DFT results

crystal & symmetry & system & method & mean atomic volume [Å³ per atom] \\
\hline
Ca2Si3O8 & C2/m & +1% biaxial strain in the (001) plane & r2SCAN & 10.6 \\
C6H6In2F2O4 & P-1, no. 2 & P = 1 GPa & r2SCAN+D3(BJ)-ATM+SOC & 10.3 \\